Crystal; Space group; System; Method; Remark; Result
Ta(110) with no preadsorbed species; -; "band of the bend of CH bonded to two C and Ru (mixed with the C-C stretch of CH bonded to two C and Ru; the highest in wavenumber of 6 such; 2 modes per cell) at the reacting site after the step RuCp2 → Ru(C5H5)* + C5H5*, cell covering 1.2 square nanometres"; PBEsol; "such values missed their lab check in r2SCAN+rVV10; the product may have lower forms"; harmonic freq. (intensity-weighted avg.) 1403 cm^-1
amorphous ZrO2 on amorphous Al2O3; -; "O atom (bonded to 3 Al at 1.73 to 1.87 Å; 2.7 Å from the defect's centre; 5.7 Å into the amorphous Al2O3 from the interface) at an O vacancy (charge 0; 4.2 Å into the amorphous Al2O3 from the interface) in a stack"; HSE06 ΔSCF; "atoms' shifts narrowly missed their lab check; one small model of the interface; includes this model's interface dipole"; core-level shift (CLS) of O 1s from its mean binding energy inside the pristine (defect-free) amorphous ZrO2 0.64 eV
homogeneous gas-phase protolytic reaction between GeCl3NH2 and NH3 producing GeCl2(NH2)2 and HCl; -; -; PW6B95-D3(BJ)//ωB97X-D3(BJ); -; enthalpy change from reactants to products at 298 K 40.9 kJ/mol
bare cubic TaN(100), distorted; -; "reaction HfCl3* → HfCl2* + Cl* (further dissociation; following HfCl4 → HfCl3* + Cl*; the grafted Hf is bonded to one N of the surface), cell cross-section 1.54 nm² parallel to the surface"; RPBE//r2SCAN+rVV10; "not checked against measurements; its electronic state is in doubt; the ideal slab's distortion is peculiar to this cell"; "energy change of the reaction 0.54 eV; ΔE_r to the product at the lowest-energy site found 0.22 eV"
3C-SiC; F-43m; W substituting for Si, 3C polytype, charge +1, spin 1/2, about D2d symmetry, nucleus: Si with 4 C at 1.88 to 1.89 Å, 6.18 Å from the atom with the most spin, mean of 8 alike; HSE06; the isotropic part lacks core polarization; "²⁹Si isotropic hyperfine coupling constant -2.04 MHz; axial spin-dipolar term b of the ²⁹Si A-tensor (A∥ = a_iso + 2b) -0.15 MHz"
fluorite CaF2; -; Be hopping between interstitial positions, path: the lowest for long-range travel, charge +2; HSE06; "a rival form or path lies close; not checked against measurements"; "lowest principal value of the elastic dipole difference, saddle point minus orientation-averaged ground state (positive = expansive) -3.7 eV; second-largest eigenvalue of the migration dipole tensor P_sad − ⟨P_gs⟩, ground state averaged over its orientations, positive sign for dilation 0.7 eV; highest principal value of the activation elastic dipole tensor (saddle point minus orientation-averaged ground state, positive for expansion) 3.5 eV"
amorphous indium-zinc oxide (1:2 In:Zn); -; "O atom (bonded to 1 In and 3 Zn; 2.48 Å from the defect) at an O vacancy holding one H (charge -1; as H on metal; the missing O was bonded to 5 Zn; nearest metals Zn at 1.8 Å, Zn at 1.9 Å, Zn at 2.1 Å, Zn at 2.2 Å and Zn at 2.3 Å)"; r²SCAN; "such values missed their lab check; a learned potential made the glass; it may ionize in a larger cell; metals trap two of the electrons, and in HSE06 such forms are almost never as stable as charge +1"; "¹⁷O C_Q 3.39 MHz; electric field gradient asymmetry parameter 0.85"
cubic diamond (C); -; substitutional As dopant next to interstitial C, charge +2, spin 1/2, about Cs symmetry, nucleus: C with 4 C at 1.35 to 1.55 Å, 2.3 Å from the atom with the most spin; HSE06; -; "smallest-magnitude principal value of the ¹³C hyperfine tensor 30.6 MHz; intermediate-magnitude principal value of the ¹³C hyperfine tensor 31.1 MHz; largest-magnitude principal component of the carbon-13 HFC tensor 41.6 MHz; core spin-polarisation contribution to the ¹³C Fermi contact term -2.62 MHz"